First-principles data

crystal	space group	system	method	remark	result
PtGe$_{2}$Si$_{3}$As$_{2}$	P$\bar{1}$, No. 2	-	a fit to the RPA's screening (on r²SCAN's bands)	-	inverse range of the screening 1.27 Å⁻¹
CuAlSi2N4	Pc	(230) surface	r²SCAN	may be polar	surface energy 2.28 J/m²
ThCo3	Cmcm	-	r²SCAN	-	net magnetic moment 0.00 μB per atom
In$_{19}$AlSb$_{4}$As$_{16}$(1$\bar{1}$0)	P1, No. 1	-	r²SCAN	-	surface energy 0.47 J/m²